Simulation summary

compound & case & method & remark & result \\
\hline
uncovered GaN (10$\bar{1}$0) crystal face & etch step NF3(g) → 3 F (each on 1 Ga) + N (on 1 N), which frees N2 (NF3 breaking its N-F bond), A$_{cell}$ = 0.99 nm² & transition-state theory on rev-vdW-DF2//r2SCAN+rVV10 & not checked against measurements & log10 of the rate of crossing the barrier in s⁻¹ (from the gas at 1 Torr, per free site, 250 °C) 4.3; log10 of the rate of crossing the barrier in s⁻¹ (from the gas at 1 Torr, per free site, 600 °C) 3.8 \\
clean (001) facet of m-HfO$_{2}$ & etch step CHF3(g) → CHF2 (on 1 Hf and 1 O) + F (on 2 Hf) (CHF3 breaking its C-F bond), 1.06 nm² slab cell & transition-state theory on r2SCAN+rVV10 & not checked against measurements; the surface is metastable, as it has a lower form & log10 of the rate of crossing the barrier in s⁻¹ (from the gas at 1 Torr, per free site, 25 °C) 3.2; log10 of the rate of crossing the barrier in s⁻¹ (from the gas at 1 Torr, per free site, 250 °C) 2.6; log10 of the rate of crossing the barrier in s⁻¹ (from the gas at 1 Torr, per free site, 600 °C) 2.6; log10 of the rate constant of crossing the barrier in s⁻¹ (from the adsorbed state, 25 °C) 3.5; log10 of the rate constant of crossing the barrier in s⁻¹ (from the adsorbed state, 250 °C) 7.4; log10 of the rate constant of crossing the barrier in s⁻¹ (from the adsorbed state, 600 °C) 9.6 \\
Si(111) surface with each topmost Si atom bonded to one H atom & etch step (*Si)GeHCl2 + H2O(g) → *SiH + GeHCl2(OH)(g) (H2O breaking the last Ge-Si back bond), A$_{cell}$ = 1.15 nm² & transition-state theory on RPBE//r2SCAN+rVV10 & r2SCAN+rVV10 missed its lab check on barriers & log10 of the rate of crossing the barrier in s⁻¹ (from the gas at 1 Torr, per free site, 25 °C) -29.7; log10 of the rate of crossing the barrier in s⁻¹ (from the gas at 1 Torr, per free site, 250 °C) -16.0; log10 of the rate of crossing the barrier in s⁻¹ (from the gas at 1 Torr, per free site, 600 °C) -8.6 \\
Si$_{0.5}$Ge$_{0.5}$(100)-2×1 with one H saturating the dangling bond of each dimer atom & etch step (*Si)2Ge(OH)2 + H2O(g) → (*Si)Ge(OH)3 + *SiH (H2O breaking the Ge-Si back bond; once the site has reacted with 1 H2O), Ge site with initial bond lengths Ge-O 1.79, 1.80 Å and Ge-Si 2.40, 2.41 Å, breaking the 2.41 Å bond, 1.22 nm² cell & transition-state theory on r2SCAN+rVV10 & this method missed its lab check on barriers; one random arrangement of the alloy & log10 of the rate of crossing the barrier in s⁻¹ (from the gas at 1 Torr, per free site, 25 °C) -19.0; log10 of the rate of crossing the barrier in s⁻¹ (from the gas at 1 Torr, per free site, 250 °C) -10.2; log10 of the rate of crossing the barrier in s⁻¹ (from the gas at 1 Torr, per free site, 600 °C) -5.3; log10 of the rate constant of crossing the barrier in s⁻¹ (from the adsorbed state, 25 °C) -16.1; log10 of the rate constant of crossing the barrier in s⁻¹ (from the adsorbed state, 250 °C) -4.0; log10 of the rate constant of crossing the barrier in s⁻¹ (from the adsorbed state, 600 °C) 2.4 \\
α-cristobalite SiO2(101) with 4.9 single silanols per nm² & reaction O-SiH3* + NH3 → O-SiH2(NH2)* + H2 (co-reactant's ligand exchange; following O-H* + SiH3(NiPr2) → O-SiH3* + HNiPr2; the grafted Si is bonded to one O of the surface), 1.63 nm² cell & transition-state theory on RPBE//r2SCAN+rVV10 & r2SCAN+rVV10 missed its lab check on barriers; a higher saddle may lie on the way & log10 of the rate of crossing the barrier in s⁻¹ (from the gas at 1 Torr, per free site, 100 °C) -13.5; log10 of the rate of crossing the barrier in s⁻¹ (from the gas at 1 Torr, per free site, 200 °C) -10.6; log10 of the rate of crossing the barrier in s⁻¹ (from the gas at 1 Torr, per free site, 300 °C) -8.7; log10 of the rate of crossing the barrier in s⁻¹ (from the gas at 1 Torr, per free site, 400 °C) -7.4; log10 of the rate constant of crossing the barrier in s⁻¹ (from the adsorbed state, 100 °C) -8.0; log10 of the rate constant of crossing the barrier in s⁻¹ (from the adsorbed state, 200 °C) -4.2 \\
InP(100)-(2×2), ending in P dimers with one H each & etch step *PH + HBr(g) → Br (on 2 In) + *PH-H (HBr splitting its H-Br bond), 1.39 nm² slab cell & transition-state theory on HSE06-D3(BJ)//r2SCAN+rVV10 & not checked against measurements & log10 of the rate of crossing the barrier in s⁻¹ (from the gas at 1 Torr, per free site, 25 °C) 1.4; log10 of the rate of crossing the barrier in s⁻¹ (from the gas at 1 Torr, per free site, 250 °C) 2.0; log10 of the rate of crossing the barrier in s⁻¹ (from the gas at 1 Torr, per free site, 600 °C) 2.5; log10 of the rate constant of crossing the barrier in s⁻¹ (from the adsorbed state, 25 °C) 2.4; log10 of the rate constant of crossing the barrier in s⁻¹ (from the adsorbed state, 250 °C) 6.8; log10 of the rate constant of crossing the barrier in s⁻¹ (from the adsorbed state, 600 °C) 9.2 \\
bare (111)B face of GaAs reconstructed with 2×2 periodicity & reaction Al(CH3)3(g) → Al(CH3)2* + CH3* (dissociative adsorption) at two atoms of one trimer (bare As and bare As), in-plane supercell area 1.66 nm² & transition-state theory on HSE06-D3(BJ)//r2SCAN+rVV10 & r2SCAN+rVV10 missed its lab check on barriers & log10 of the rate of crossing the barrier in s⁻¹ (from the gas at 1 Torr, per free site, 400 °C) -5.1; log10 of the rate of crossing the barrier in s⁻¹ (from the gas at 1 Torr, per free site, 550 °C) -4.0; log10 of the rate of crossing the barrier in s⁻¹ (from the gas at 1 Torr, per free site, 700 °C) -3.2; log10 of the rate constant of crossing the barrier in s⁻¹ (from the adsorbed state, 400 °C) 1.3; log10 of the rate constant of crossing the barrier in s⁻¹ (from the adsorbed state, 550 °C) 3.3; log10 of the rate constant of crossing the barrier in s⁻¹ (from the adsorbed state, 700 °C) 4.6 \\
chlorine-terminated Ge(110) surface & reaction GeH4(g) + Cl* → H* + GeH3Cl(g) (exchange with a surface group; the two bonds swap partners) at a surface Ge atom, in-plane supercell area 1.36 nm² & transition-state theory on HSE06-D3(BJ)//r2SCAN+rVV10 & not checked against measurements; includes the strain of a crowded layer & log10 of the rate of crossing the barrier in s⁻¹ (from the gas at 1 Torr, per free site, 300 °C) -12.8; log10 of the rate of crossing the barrier in s⁻¹ (from the gas at 1 Torr, per free site, 400 °C) -10.5; log10 of the rate of crossing the barrier in s⁻¹ (from the gas at 1 Torr, per free site, 500 °C) -8.7; log10 of the rate constant of crossing the barrier in s⁻¹ (from the adsorbed state, 300 °C) -5.7 \\